{"compound": "In2Al2AsSb3", "space_group": "R3m", "method": "r2SCAN", "minimum optical phonon frequency ω_min at the Γ point (imaginary modes negative) [cm⁻¹]": 33.19, "Tr(κ_L)/3 at 300 K [W m-1 K-1]": 15.49, "κ_ph(300 K) perpendicular to the c axis [W m-1 K-1]": 17.73, "c-axis κ_lat at 300 K [W m-1 K-1]": 11.03, "average lattice thermal conductivity of the isotopically pure crystal at 300 K [W m-1 K-1]": 15.63}
{"compound": "rubidium potassium rhenium oxide (RbK2ReO4)", "space_group": "I-4", "system": "-1.6% biaxial strain parallel to (001)", "method": "PBEsol", "minimum optical phonon frequency ω_min at the Γ point (imaginary modes negative) [cm⁻¹]": 67.87}
{"compound": "calcium copper oxide (Ca2CuO3)", "space_group": "Immm", "system": "uniaxially strained by -3% along [100], zero transverse strain", "method": "HSE06", "minimum optical phonon frequency ω_min at the Γ point (imaginary modes negative) [cm⁻¹]": 161.2}
{"compound": "Y3InN", "space_group": "Pm-3m", "method": "LDA", "minimum optical phonon frequency ω_min at the Γ point (imaginary modes negative) [cm⁻¹]": 116.1}
{"compound": "In4PAsSb2", "space_group": "P-4m2", "method": "SevenNet-l3i5 (machine-learned potential)", "minimum optical phonon frequency ω_min at the Γ point (imaginary modes negative) [cm⁻¹]": 38.38}
{"compound": "ordered Ga0.25Al0.75P0.75Sb0.25", "space_group": "Cm", "system": "uniaxially strained by -3% along [010], zero transverse strain", "method": "r2SCAN", "minimum optical phonon frequency ω_min at the Γ point (imaginary modes negative) [cm⁻¹]": 61.99}
{"compound": "intermetallic Pt2CuLi", "space_group": "Pmmm", "method": "PBEsol", "minimum optical phonon frequency ω_min at the Γ point (imaginary modes negative) [cm⁻¹]": 55.68, "λ_e-ph": 0.385, "electronic mean free path ℓ at 300 K [nm]": 7.888}
{"compound": "intermetallic AuRh", "space_group": "P-6m2", "system": "using the IrRh cell parameters", "method": "HSE06", "minimum optical phonon frequency ω_min at the Γ point (imaginary modes negative) [cm⁻¹]": 123.8}
{"compound": "ordered In2S0.5Se0.5", "space_group": "C2/m", "system": "+2% biaxial strain parallel to (001)", "method": "vdW-DF-cx", "minimum optical phonon frequency ω_min at the Γ point (imaginary modes negative) [cm⁻¹]": 36.96}
{"compound": "scandium arsenide (Sc2As)", "space_group": "P4/nmm", "method": "PBEsol", "minimum optical phonon frequency ω_min at the Γ point (imaginary modes negative) [cm⁻¹]": 120.7, "phonon-limited basal-plane resistivity at 300 K [uOhm cm]": 26.44, "phonon-limited resistivity along the c axis at 300 K [uOhm cm]": 186.8, "λ_e-ph": 0.277, "electronic mean free path ℓ at 300 K [nm]": 4.575}
{"compound": "sodium titanium oxide (Na2Ti2O5)", "space_group": "C2/m", "method": "r2SCAN", "minimum optical phonon frequency ω_min at the Γ point (imaginary modes negative) [cm⁻¹]": -53.27, "mean electronic dielectric constant ε_∞": 3.442, "long-wavelength refractive index n_∞ averaged over polarisation directions": 1.855}
{"compound": "Cd2HgZnTe4", "space_group": "P3m1", "system": "+2.25% shear strain between [0001] and [11-20]", "method": "HISS", "minimum optical phonon frequency ω_min at the Γ point (imaginary modes negative) [cm⁻¹]": 23.42}